rev-vdW-DF2 predicts that the reaction Zr(N(CH3)2)3Cp(g) + 3 SiH2I2(g) → ZrSi2(s) + CpH(g) + SiI4(g) + 3 CH3NCH2(g) + 3 H2(g) + 2 HI(g) (remark: this method missed its lab check, putting depositions too far uphill) has a reaction energy without zero-point or thermal corrections of 5.07 eV, a ΔG at 200 °C with each gas at 1 bar of 0.81 eV, a ΔG at 300 °C with each gas at 1 bar of 0.05 eV and a ΔG at 400 °C with each gas at 1 bar of -0.71 eV.